Calculated properties

[ωB97X-D3(BJ)] gas-phase reaction HfCp2Cl2 + HOSiH2OSiH2OH → Hf(OSiH2OSiH2OH)CpCl2 + CpH, second reactant: a molecular model of a pair of neighbouring silanols; surface modeled: silica: Mayer bond order (MBO) of the newly formed H–C bond in the second product = 0.92